Simulation summary

When a 2D PbGeSSe sheet with the SnS prototype structure, Ge and S on the upper face and Pb and Se on the lower face (uniform polarization reversal at fixed lattice, at the transition state) is calculated with r2SCAN+rVV10 (remark: not checked against measurements), the d_Pb–S for Pb with CN = 5 is 2.62 Å, the shortest Pb–Se bond length for 5-coordinate Pb is 2.98 Å, the largest Pb–Se interatomic distance for Pb with 5 neighbours is 3.08 Å, the d_Ge–Se for Ge with CN = 5 is 2.48 Å, the shortest Ge–S bond length for 5-coordinate Ge is 2.66 Å and the largest Ge–S interatomic distance for Ge with 5 neighbours is 3.45 Å.